amorphous GaZnO_x (Ga/Zn = 5/1), O atom (neighbours Ga at 1.85 Å (which has 4 O), Ga at 1.92 Å (4 O), Ga at 1.97 Å (4 O); 1.42 Å from the defect) at an O vacancy (charge +2; the missing O was bonded to 3 Ga; nearest metals Ga at 2.0 Å, Ga at 2.2 Å, Ga at 2.2 Å, Ga at 3.1 Å and Ga at 3.6 Å) by r2SCAN with a full core hole (remark: such values missed their lab check; a learned potential made the glass) -> O K-edge XAS onset shift vs. the same atom in the defect-free structure -0.07 eV, O K-edge absorption centroid shift relative to the same atom without the defect -0.76 eV
dissociation of adsorbed CH2N into adsorbed CH2 and N on the Si/Ti-terminated Ti5Si3(0001) surface by harmonic transition-state theory on optB88-vdW//rev-vdW-DF2 (remark: the same calculation in rev-vdW-DF2 missed its lab check on barriers; the program warned about an electronic state; an adsorbed atom has sunk below the surface) -> log10 of the backward rate constant in site⁻¹ s⁻¹ at 300 °C and unit coverages -21.1
molybdenum phosphide (#187), freestanding [10-10]-oriented nanowire, 1.66 nm in diameter,, wire stoichiometry Mo42P42, 84 atoms in the 1D unit cell by RPBE on rescaled r2SCAN geometries (remark: functionals differ widely on its moments) -> DOS at E_F 0.767 states/(eV atom)
Se on S's site beside a vacancy of S in the same plane in free-standing monolayer 2H-WS2 by dielectric-dependent range-separated hybrid r2SCAN -> charge state with the lowest formation energy at midgap E_F 0.00 e, upper limit of the stable charge-state range 0.00 e, stable charge state, min. -1 e
NH2 on clean Ge(111)-(2×2) with adatoms and rest atoms, molecularly adsorbed at 0.60 per nm² by r2SCAN+rVV10 (remark: the gap nearly closes, so it's sensitive to the cell and method; at best metastable, as a reacted form is lower in r2SCAN+rVV10) -> surface deformation energy 0.60 eV, E(adsorbate in adsorbed geometry) − E(relaxed free adsorbate) 0.02 eV, interaction energy of the deformed adsorbate and surface -3.29 eV, nonlocal dispersion contribution to the adsorption energy -0.09 eV, ΔE_ZPE on adsorption 0.17 eV, top harmonic vibrational wavenumber of the adsorbate 3564 cm⁻¹
H/AlN(0001), with the reaction site excluded from the H coverage, reaction OH* + H* → O* + H2(g) (elimination from an adsorbed fragment; the group's H leaves with the other site's H, and its O atom bonds to that site) at two neighbouring top atoms (Al-OH and Al-H), θ_H = 0.75 ML, cell area 1.00 nm² by transition-state theory on r2SCAN+rVV10 (remark: not checked against measurements; the surface rearranged as it relaxed) -> log10 k (s⁻¹) for barrier crossing from the initial state of the path, 1100 °C 10.4, log10 k (s⁻¹) for barrier crossing from the initial state of the path, 1350 °C 10.8, log10 k (s⁻¹) for barrier crossing from the initial state of the path, 1600 °C 11.1
initially bare GaAs(110), after adsorbing 13.3 F per nm², removal of one surface atom as GaF3(g), 1.35 nm² cell by rev-vdW-DF2//r2SCAN+rVV10 (remark: not checked against measurements; a rebuilt layer, which a real surface needn't reach; an upper bound) -> ΔE_rem (minimum over sites found, any ligands supplied by the surface) 1.76 eV
ordered Ga0.25Al0.75P (#215), B_P, atomically ordered alloy by HSE06 -> max. stable charge state q 0.00 e, lowest charge state that is stable -2 e
amorphous InGaO_x (In/Ga = 1/2), O atom (bonded to 3 Ga; 2.83 Å from the defect) at an O vacancy holding two H (charge 0; as two H on metals; the missing O was bonded to 3 Ga; nearest metals Ga at 1.9 Å, Ga at 2.3 Å, Ga at 2.7 Å, Ga at 3.0 Å and Ga at 3.3 Å) by r2SCAN (remark: such values missed their lab check; a learned potential made the glass; includes a lasting rearrangement of the glass) -> oxygen-17 quadrupolar coupling C_Q 5.40 MHz, asymmetry parameter of the nuclear quadrupole interaction 0.44
CO on the Si-terminated tetragonal WSi2(112) surface at an initial O coverage of 12.9 atoms/nm², supercell area of 1.24 nm² by rev-vdW-DF2 (remark: this method missed its lab check on clean surfaces; the surface itself rearranges; may include a further rebuilding of the surface) -> adsorption energy E_ads (negative = bound) -1.09 eV, adsorption energy difference from the bare surface (positive if weaker) -0.24 eV
Cd-doped wurtzite ZnO with Cd on 8.33% of cation sites, (0001) epitaxial film, biaxial strain of -1%, alloy modelled by one Zn44Cd4O48 SQS, spatially uniform P reversal passing through hexagonal BN-like layers by r2SCAN+rVV10 -> average displacement of the anions with respect to the cations 1.325 Å, path-averaged effective charge of an anion -1.97 e
amorphous Ga-Zn oxide (Ga:Zn = 1:5), Ga atom (bonded to 4 O; 3.08 Å from the defect) at an O vacancy (charge +2; the missing O was bonded to 1 Ga and 3 Zn; nearest metals Zn at 2.3 Å, Zn at 2.4 Å, Zn at 2.5 Å, Ga at 3.1 Å and Zn at 3.4 Å) by r2SCAN (remark: such values missed their lab check; a learned potential made the glass; includes a lasting rearrangement of the glass) -> gallium-71 quadrupolar coupling C_Q 23.5 MHz, asymmetry parameter of the nuclear quadrupole interaction 0.21
atomic I adsorbed on Rh(111) precovered with 2.5 Me-amd per nm², 1.57 nm² cell, Me-amd: N,N'-dimethylacetamidinate by r2SCAN+rVV10//rev-vdW-DF2 (remark: the same calculation in rev-vdW-DF2 missed its lab check on clean surfaces; the slab's lower magnetic state isn't used; the clean surface's cell may differ in width) -> adsorption energy difference from the bare surface (positive if weaker) -0.04 eV
HfZrO4 (Pc), Ge on Hf's site, net spin 1 μB at charge +1 and 0 μB at charge 0 by HSE06 + one-dimensional multiphonon theory (remark: the host also self-traps holes; from an extrapolated curve; such values missed their lab check badly, and real capture can be far faster) -> hole capture cross section by direct multiphonon emission at 300 K for the defect in charge state 0 4e-15 cm², hole capture cross section by direct multiphonon emission at 150 K for the defect in charge state 0 2.8e-15 cm², hole capture cross section by direct multiphonon emission at 450 K for the defect in charge state 0 4.8e-15 cm², C_p (300 K, direct multiphonon capture, defect charge q = 0 before capture) 3e-08 cm³/s, apparent activation energy E_σ for hole capture at charge 0, from the cross-section near 300 K 0.01 eV
4H-silicon carbide, C_Si-C_Si associate, 4H polytype, charge +1, spin 1/2, on the quasi-cubic site of Si and the quasi-cubic site of Si, about C1 symmetry, nucleus: Si with 4 C at 1.88 to 1.92 Å, 4.29 Å from the atom with the most spin by DD-PBE0 on HSE06 geometries (remark: the isotropic part lacks core polarization) -> ²⁹Si Fermi contact term -19.2 MHz, anisotropic ²⁹Si hyperfine constant b (A∥ = a + 2b) -2.79 MHz
encounter complex of InF3 and (CH3)3CNH2 in the gas-phase protolysis yielding In((CH3)3CNH)F2 and HF, spin multiplicity 1 by ωB97X-D3(BJ) -> In–F separation for the bond that undergoes scission in the reaction 1.96 Å, MBO of the In–F bond that breaks in the reaction 0.82, H–N separation for the bond that undergoes scission in the reaction 1.02 Å, MBO of the H–N bond that breaks in the reaction 0.95, indium–nitrogen distance for the bond that the reaction forms 2.23 Å, In-N Mayer bond order (bond formed by the reaction) 0.46
antipolar orthorhombic Pbca HfO2 with a titanium cation fraction of 12.5%, +2% biaxial strain relative to the polar phase's (001) plane, lowest-energy orientation for this phase, one Hf28Ti4O64 SQS cell by r2SCAN+rVV10 (remark: not checked against measurements) -> energy relative to the polar orthorhombic Pca2_1 film -11.9 meV per formula unit
an O dangling bond (backed by three Hf) with F in place of the O near the interface of amorphous HfO2 on monolayer WS2, 1.9 Å into the amorphous HfO2 from interface 1 by r2SCAN+rVV10 (remark: one site in one model; not checked against measurements) -> passivation reaction energy (negative if exothermic) exchanging atoms with F2 molecules and O2 molecules (Fermi level at mid-gap of monolayer WS2) -1.66 eV
adsorbed CH3CHCH3 on Ni–Si-terminated NiSi(010) (lattice constants ordered b < a < c) by r2SCAN+rVV10//rev-vdW-DF2 (remark: the same calculation in rev-vdW-DF2 missed its lab check) -> energy of formation from CH4(g) and H2(g) 0.98 eV
MgO(111) (hydroxylated, bridging OH: 13.1 nm⁻²), N atom (bonded to 2 C and Hf) of intact adsorbed Hf(NMe2)4, surface coverage 1.09 nm⁻² by HSE06 ΔSCF on r2SCAN+rVV10 geometries (remark: its lab check passed, but had no case like this) -> binding energy E_b of the nitrogen 1s level with respect to the vacuum level of the surface without adsorbates (calibrated to one measured line) 400.43 eV
α-cristobalite SiO2(101) with 4.9 single silanols per nm², etch step (*CH2)Si(CH3)3 + HF(g) → *CH3 + SiF(CH3)3(g) (HF breaking the last Si-C back bond), 1.63 nm² cell by r2SCAN+rVV10 (remark: not checked against measurements) -> energy change on adsorption of the intact reactant (negative if bound) -0.67 eV, reaction energy from separated reactants to separated products -1.29 eV, rxn energy (sep. reactants → sep. products, best site found) -1.37 eV, energy change on forming the adsorbed products from the separated reactants -1.92 eV, desorption energy of the gas-phase product 0.63 eV
SiH2I2 on Si(110) terminated by one H atom per surface Si atom, molecularly adsorbed at 0.80 per nm² by ωB97M-V//r2SCAN+rVV10 (remark: not checked against measurements) -> adsorption energy (negative if bound) -0.47 eV
clean Ti(0001), S atom (in C2H5S; bonded to C, and to 4 Ti of the surface) of reacted EtSH (split into C2H5S (on Ti) and H (on Ti)), surface coverage 0.84 nm⁻² by r2SCAN ΔSCF on r2SCAN+rVV10 geometries (remark: its lab check passed, but had no case like this; other products may be lower) -> BE(S 2p3/2) relative to the Fermi edge with single-line experimental calibration 162.70 eV
amorphous InGaZnO_x (In/Ga/Zn molar ratio 2/1/2), Zn atom (bonded to 4 O; 2.61 Å from the defect) at an O vacancy holding one H (charge +1; as H on metal; the missing O was bonded to 2 In and 1 Zn; nearest metals In at 2.1 Å, Zn at 2.5 Å, Zn at 2.6 Å, In at 2.7 Å and Zn at 3.2 Å) by HSE06 on r2SCAN geometries (remark: such values missed their lab check; a learned potential made the glass) -> C_Q(⁶⁷Zn) -18.4 MHz